DFT results

At the LAK on r2SCAN geometries level, a Ga atom (bonded to 4 O; 2.94 Å from the defect) at an O vacancy holding two H (charge +2; as one H on metal and a hydroxyl; the missing O was bonded to 1 In, 1 Ga and 1 Zn; nearest metals In at 2.0 Å, Ga at 2.0 Å, Zn at 2.5 Å, Zn at 2.9 Å and Ga at 2.9 Å) in non-crystalline InGaZnO4 formed by cooling at 3 kelvin per picosecond (remark: such values missed their lab check; a learned potential made the glass) shows a quadrupole coupling C_Q of ⁷¹Ga of 22.8 MHz.